[r2SCAN+rVV10] freestanding ZnO thin film with (11-20) orientation and 10 cation layers derived from the wurtzite structure (P63mc), double-sided H₂O adsorption, 4 per side per 29 Å² cell (remark: not checked against measurements): surface excess stress parallel to the cell edge of length 5.20 Å (positive values indicate tension) = -0.12 N/m, transverse surface stress (90° to the 5.20 Å cell axis, tensile > 0) = 0.19 N/m, absolute off-diagonal component of the surface stress tensor, with one axis along the 5.20 Å cell edge = 0.46 N/m